DFT-r2SCAN gives NbMoSeTe₃ (P3m1) an electronic density of states near the Fermi level (within about 0.4 eV) of 0.337 states/eV per atom, a spin polarization around the Fermi energy of -20.95 % and a largest atomic spin magnetic moment of 0.581 μ_B. DFT-r2SCAN gives an Au-on-Pd substitution (AuPd) (site 5 of 7) in Pd₁₃Ag₃ (Amm2) (site fraction 1/26) an energy of substitution of -0.23 eV. DFT-PBEsol predicts that a Ti-on-vanadium substitution (Ti_V) in L12 VPd₃ (site fraction 1/8) has an electronic density of states near the Fermi level (within about 0.4 eV) of 0.940 states/eV per atom, a spin polarization around the Fermi energy of 74.79 %, a total spin moment per cell of 8.471 μ_B and a largest atomic spin magnetic moment of 1.427 μ_B. GAM gives the (1 0 0) facet of AuAg₈ (I4/mmm) (17.2 Å slab) an electronic density of states near the Fermi level (within about 0.2 eV) of 0.319 states/eV per atom. DFT-PBEsol gives a Np-on-U substitution (NpU) in K₂UO₄ (I4/mmm) (site fraction 1/5) a calculated width of the largest electronic gap close to E_F of 1.225 eV and a calculated highest occupied to lowest unoccupied eigenvalue gap of 0.649 eV. r²SCAN+rVV10+SOC gives the (10-10) facet of MgYAl₄ (P-3m1) (14.3 Å slab) an E_vac − E_F of 3.52 eV. DFT-r2SCAN gives Sc₆TeSSe (Cm) a formation energy from the elements of -1.10 eV/atom. SOGGA predicts that the (11-20) facet of InBi (P6₃mc) (9.5 Å slab) has a calculated energy gap of 0.47 eV.